First-principles data

* gaseous SiCl, name: chlorosilylidyne radical: ωB97M-V without VV10//ωB97X-D3(BJ) permanent dipole moment (PDM) 0.89 D
* surface reaction SiF$_2$N(CH$_3$)$_2$* → SiFN(CH$_3$)$_2$* + F* on the Si-terminated PtSi(011) surface (axes b < a < c): harmonic transition-state theory on r²SCAN+rVV10//rev-vdW-DF2 (remark: the same calculation in rev-vdW-DF2 missed its lab check on barriers) log10 k$_{fwd}$ (s⁻¹) at 200 °C 2.5, log10 k$_{fwd}$ (s⁻¹) at 300 °C 4.4, log10 k$_{fwd}$ (s⁻¹) at 400 °C 5.7, common logarithm of the rate constant of the back reaction in s⁻¹ per site, at 300 °C and unit coverages 3.2
* gaseous Rh(O)H2, name: dihydridooxorhodium: binary-encounter-Bethe (BEB) theory on Hartree-Fock orbitals with an ωB97M-V threshold (remark: not checked against measurements; Hartree-Fock's electronic state may differ from DFT's) maximum total electron-impact ionization cross section 7.00 Å², electron energy at which the ionization cross section peaks 88 eV
* an isolated pair of neutral Ti and Rh atoms, lowest electronic state found, head-on collision, by centre-of-mass energy: scalar-relativistic MP2 (remark: not checked against measurements; far from CCSD(T), as second order isn't enough) r$_{min}$(E = 30 eV) 1.205 Å
* the reaction BH3* + F* → BH2* + HF* on Mo(110) precovered with 10.7 F per nm², 1.12 nm² cell: harmonic transition-state theory on rev-vdW-DF2 (remark: this method missed its lab check on clean surfaces' barriers; the layer rearranges into a higher form than its reference, and a lower one may exist; the layer has a lower arrangement that the search missed) common logarithm of the rate constant of the forward reaction in s⁻¹ per site, at 200 °C and unit coverages -4.1, common logarithm of the rate constant of the forward reaction in s⁻¹ per site, at 300 °C and unit coverages -1.1, common logarithm of the rate constant of the forward reaction in s⁻¹ per site, at 400 °C and unit coverages 1.1
* bare AlN(10-10), surface N atom (bonded to 3 Al, and to Si of the adsorbate; 0.2 Å above the adsorbate-free surface's top heavy atom) beside reacted SiHMe3 (split into C2H7Si (on Al and N) and CH3 (on Al)), coverage 1.08 per nm²: HSE06 ΔSCF on r²SCAN+rVV10 geometries (remark: its lab check passed, but had no case like this; other products may be lower) E$_B$(N 1s) (adsorbate-free surface E$_{vac}$ = 0, calibrated to one experimental line) 402.12 eV, XPS chemical shift of N 1s from the substrate component 1.00 eV
* monoclinic (P21/c) HfO2 with Ge on 25% of the cation sites, stress-free, one quasi-random Hf24Ge8O64 cell: HSE06 on r²SCAN+rVV10 geometries (remark: not checked against measurements; the monoclinic phase is strongly distorted) calculated band gap (counting any defect levels) 5.2 eV
* amorphous Si$_3$N$_4$ with 4.3×10¹⁴ cm⁻² NH$_2$ and 4.3×10¹⁴ cm⁻² NH, reaction N-H* + AlHMe2 → N-AlHMe* + CH4 (AlHMe2 = hydridodimethylaluminium), 1.16 nm² supercell: optB88-vdW//r²SCAN+rVV10 (remark: not checked against measurements; its edge-sharing tetrahedra may be unusually reactive; one patch of a glass that a learned potential made; the slab has a lower form) energy change of reaction from isolated reactants to adsorbed products -2.15 eV, overall reaction energy, separated reactants to separated products -1.92 eV, ΔE$_{des}$ (gaseous product) 0.23 eV
* Pca2_1 HfO$_2$ (111) slab in vacuum (2 cation layers), c as polar axis, both surfaces F-substituted, each with 4 × (2 F for one O) per 45 Å², P+ and P− faces as cut: one-shot HSE06 on r²SCAN+rVV10 orbitals and geometries (remark: not checked against measurements; the film left that phase as it relaxed, and what it became depends on the search; the phase may yet survive in DFT; the k-mesh can miss a band edge) ionization potential E$_{vac}$ − E$_{VBM}$ at the positively polarized surface 9.44 eV, ionisation energy at the polarisation's negative face 9.70 eV, electron affinity of the positive polar surface 2.95 eV, E$_{ea}$ (negatively polarised face) 3.21 eV, calculated band gap (counting any surface states) 6.5 eV
* amorphous indium gallium zinc oxide with an atomic ratio of In:Ga:Zn = 1:3:2, In atom (neighbours O at 2.01, 2.12, 2.17 and 2.59 Å; H at 1.69 Å; nearest metal Ga at 3.07 Å; 1.7 Å from the defect) at an O vacancy holding two H (charge 0; as two H on metals; the missing O was bonded to 2 In and 1 Ga; nearest metals In at 1.8 Å, Ga at 1.8 Å, In at 2.3 Å, Ga at 3.1 Å and Ga at 3.2 Å): LAK on r²SCAN geometries (remark: such values missed their lab check, which had only other elements; a learned potential made the glass) ¹¹⁵In NQCC (C_Q) -469 MHz, electric field gradient asymmetry parameter 0.21
* gas-phase reaction AlCl2(NEt2) → AlHCl2 + EtN=CHMe: transition-state theory on ωB97M(2)//PBE0-D3(BJ) (remark: not checked against measurements; the saddle lies below the separated products) log10 of the first-order rate coefficient at the high-pressure limit, in s⁻¹, at 200 °C -3.2, log10 of the first-order rate coefficient at the high-pressure limit, in s⁻¹, at 300 °C -0.3, log10 of the first-order rate coefficient at the high-pressure limit, in s⁻¹, at 400 °C 1.8
* amorphous InGaZnO4 (cooled at 270 K/ps), In atom (bonded to 6 O; 2.83 Å from the defect) at interstitial H (charge +1; as a hydroxyl; nearest metals Zn at 2.4 Å, In at 2.6 Å, Ga at 2.6 Å, In at 2.8 Å and In at 2.9 Å): r²SCAN (remark: not checked against measurements; a learned potential made the glass; without the cell's charged background, about 0.2 eV higher per unit of positive charge; with the core hole its sign may differ) initial-state indium 1s core-electron binding energy minus its mean value in the film without defects -0.18 eV, In 1s binding energy shift in the initial-state approximation, relative to the same atom without the defect 0.18 eV
* amorphous Al$_2$O$_3$ capped with amorphous HfO$_2$, Hf atom (bonded to 6 O at 1.97 to 2.49 Å; 3.8 Å from the defect's centre; 0.5 Å into the amorphous HfO2 from the interface) at an O vacancy (charge 0; 4.1 Å into the amorphous HfO2 from the interface) in a stack: r²SCAN ΔSCF on HSE06 geometries (remark: atoms' shifts narrowly missed their lab check; one small model of the interface; the frozen core made Hf's shifts 21% too large in test molecules) ΔBE(Hf 4f) vs. the interior mean of defect-free amorphous HfO$_2$ -0.45 eV
* the reaction cyclo[CH(SiCl2)CHCHCHCH]* → cyclo[CH(SiCl)CHCHCHCH]* + Cl* on Si-terminated IrSi(011) (axes b < a < c): r²SCAN+rVV10//rev-vdW-DF2 (remark: not checked against measurements) reaction energy with each species adsorbed separately -0.12 eV
* an extra Ge atom in amorphous SiO2, mean over cells' lowest sites: PBEsol on r²SCAN geometries (remark: not checked against measurements; a learned potential made the glass; charge or spin leaves the guest in some cells; inside a band) (3+/2+) charge transition level above the VBM -1.54 eV
* amorphous In-Zn oxide (In:Zn = 1:2), Zn atom (neighbours O at 1.95, 1.97, 2.02 and 2.03 Å; H at 1.68 Å; nearest metal Zn at 2.84 Å; 1.68 Å from the defect) at interstitial H (charge 0; as H on metal; nearest metals Zn at 1.7 Å, In at 2.4 Å, Zn at 2.8 Å, In at 2.9 Å and Zn at 3.1 Å): LAK on r²SCAN geometries (remark: a learned potential made the glass; the structure isn't a minimum in HSE06; the isotropic part lacks core polarization; this form is never the stable one in HSE06) ⁶⁷Zn isotropic hf coupling -67.4 MHz, principal ⁶⁷Zn HFCC (smallest in magnitude) -42.4 MHz, intermediate-magnitude principal value of the ⁶⁷Zn hyperfine tensor -69.2 MHz, largest-magnitude ⁶⁷Zn A-tensor principal component -90.7 MHz
* Ti$_2$CN (I4$_1$/amd, #141), W diffusion by exchange with a vacancy, ordered alloy, substitutional on the Ti site, paired with a Ti vacancy: PBEsol on r²SCAN geometries (remark: not checked against measurements; activation energies built on it missed their lab check) E$_m$ along [100] 4.96 eV, upper limit on the migration energy for diffusion in all three dimensions 5.63 eV, highest saddle-point energy for solute jumps, relative to the most stable solute–vacancy pair 4.96 eV
* VC (Fm-3m), H migration by the interstitial mechanism, no tunneling: r²SCAN+rVV10 + harmonic transition-state theory on rescaled r²SCAN geometries and vibrations (remark: not checked against measurements; run without spin, though r2SCAN would give the crystal moments; most of the impurity would be trapped at vacancies, so a measured diffusivity would be lower) log₁₀[D(100 °C)/(m² s⁻¹)] -10.4, log₁₀[D(400 °C)/(m² s⁻¹)] -8.6, log₁₀[D(800 °C)/(m² s⁻¹)] -7.7, diffusion E$_a$ (local Arrhenius slope, 400 °C) 0.31 eV, log10 of the diffusion pre-exponential factor D$_0$ (m²/s) at 400 °C -6.3
* a single Au adatom on monolayer MoS2: r²SCAN+rVV10 adatom–S bond length (shortest) at the lowest-barrier diffusion transition state 2.60 Å, h$_{TS}$ of the easiest hop (zero at the clean surface's outermost atom) 2.02 Å, Bader partial charge at the lowest-barrier hop's transition state 0.03 e, Hirshfeld spin moment (absolute value) of the diffusing adatom at the top of the lowest hopping barrier 0.55 Bohr magnetons
* [Cu(H$_2$O)$_4$]^+ + C$_3$H$_2$O$_4$^2- = [Cu(C$_3$H$_2$O$_4$)(H$_2$O)$_2$]^- + 2 H$_2$O (aqueous), ligand, in any protonation state: malonate: ωB97M-V/SMD//B3LYP-D4 with no outer waters (remark: this method missed its lab check; the method's mean absolute error on like measurements is 8.1 log units) log10 of the association constant at 25 °C 7.2, ΔG°_rxn(25 °C) -41.0 kJ/mol
* amorphous indium gallium zinc oxide with an atomic ratio of In:Ga:Zn = 1:2:1, O atom (bonded to 1 In and 2 Ga; 3.96 Å from the defect) at interstitial H (charge -1; as a hydroxyl; nearest metals In at 2.5 Å, In at 2.6 Å, In at 2.6 Å, Ga at 2.9 Å and In at 3.0 Å): LAK on r²SCAN geometries (remark: such values missed their lab check; a learned potential made the glass; it may ionize in a larger cell; metals trap two of the electrons, and in HSE06 such forms are almost never as stable as charge +1; includes a lasting rearrangement of the glass) C_Q(¹⁷O) 4.10 MHz
* SiCl(CH$_3$)$_3$* → SiCl(CH$_3$)$_2$* + CH$_3$* on Co(0001): harmonic transition-state theory on optB88-vdW//rev-vdW-DF2 (remark: the same calculation in rev-vdW-DF2 missed its lab check on barriers; the path may rise further; only an estimate, as no saddle converged; further bonds break past the saddle) log10 k$_{fwd}$ (s⁻¹) at 200 °C 0.4, log10 k$_{fwd}$ (s⁻¹) at 300 °C 2.4, log10 k$_{fwd}$ (s⁻¹) at 400 °C 3.8, common logarithm of the rate constant of the back reaction in s⁻¹ per site, at 300 °C and unit coverages -0.6, log₁₀ of the surface reaction probability per collision from the gas phase at 300 °C -8.2
* hexagonal close-packed ruthenium metal, at the r2SCAN equilibrium geometry: r²SCAN + spin-orbit coupling + Boltzmann transport with a constant mean free path (remark: the same calculation in r2SCAN missed its lab check) single-band carrier concentration at 295 K from the absolute value of the mean R$_H$ 24.8 ×10²² cm⁻³, Hall mobility at 295 K normalized to a 1 nm mean free path 0.543 cm²/Vs
* TiN(001)–amorphous HfO$_2$–TiN(001) junction with O added at an areal density of 5.2 nm⁻², O atom (bonded to 1 Al at 1.77 Å and 2 Hf at 2.12 to 2.16 Å; bonded to the added Al; 2.1 Å into the amorphous HfO2 from the electrode's outer plane) at Al on Ti's site (0.9 Å outside the electrode's outer plane) in a stack: PBEsol ΔSCF on r²SCAN geometries (remark: atoms' shifts narrowly missed their lab check; one small model of the interface; the stack has a lower, rebuilt form; includes a wider rearrangement of the stack; atoms move off their sites; the oxide's binding energies are probably too high) BE(O 1s) from the Fermi level after calibration against a single measured line 530.14 eV